Calculated properties

[r2SCAN meta-GGA] cubic CoMn (310) in #221: surface energy σ = 2.33 J/m2
[r2SCAN meta-GGA] CaHg3 in P63/mmc, (10-10) surface: surface energy σ = 0.51 J/m2
[r2SCAN+rVV10] monoclinic CuGe₂As₃ (010) in #9: surface energy σ = 0.87 J/m2
[r2SCAN meta-GGA] rhombohedral Ga₂SrAs₂O₇ (101̄4) in #155: surface energy σ = 0.76 J/m2